[r²SCAN] monoclinic Ni3ScSi2 (#12): plasma frequency = 2.81 eV, rms Fermi velocity = 2.85 ×10⁵ m/s, resistivity times mean free path = 19.3 ×10⁻¹⁶ Ω m², lowest plasma frequency = 2.36 eV, highest plasma frequency = 3.17 eV, resistivity times mean free path along best axis = 14.9 ×10⁻¹⁶ Ω m²
[r²SCAN] BaZn13 (Fm-3c): theoretical band gap = 0.00 eV